N substituting for O in stishovite (SiO2) (space group P42/mnm) (25% N) was studied in PW91, where its net spin moment of the cell equals 0.973 μB and its largest spin moment on one atom equals 0.300 μB.
Ga substituting for Zn (site 5 of 6) in Zn3SeTe2 (space group P3m1) (5.56% Ga) was studied in r2SCAN (remark: doubtful), where its net spin moment of the cell equals 0.343 μB and its largest spin moment on one atom equals 0.080 μB.
Within HSE03, a Ge-on-In substitution in In2CuO4 (space group I41/amd, No. 141) (substituted fraction x = 1/8) is found to have a net spin moment of the cell of 3.001 μB and a largest spin moment on one atom of 0.641 μB.
A Bi-on-Ge substitution (site 1 of 3) in Ge3SiO8 (space group Pmmm, No. 47) (substituted fraction x = 1/9) was studied in PBE (remark: doubtful), where its net spin moment of the cell equals 0.109 μB and its largest spin moment on one atom equals 0.027 μB.
A Br-on-Te substitution (site 3 of 3) in PtSnS2Te2 (space group Cm, No. 8) (substituted fraction x = 1/8) was studied in PBE0 (remark: doubtful), where its net spin moment of the cell equals 0.002 μB and its largest spin moment on one atom equals 0.001 μB.
An Al-on-Sn substitution in SnMg2SiN4 (space group I-4, No. 82) (substituted fraction x = 1/4) was studied in PBE, where its net spin moment of the cell equals 0.935 μB and its largest spin moment on one atom equals 0.058 μB.
Within LDA, a neutral missing Ge atom in Si7Ge (space group P-43m, No. 215) (simulation box of 32 atoms) is found to have a net spin moment of the cell of 0.003 μB and a largest spin moment on one atom of 0.000 μB.
Within PBEsol, a neutral missing Ga atom in Ga2CdO4 spinel (simulation box of 28 atoms) is found to have a net spin moment of the cell of 3 μB and a largest spin moment on one atom of 0.373 μB.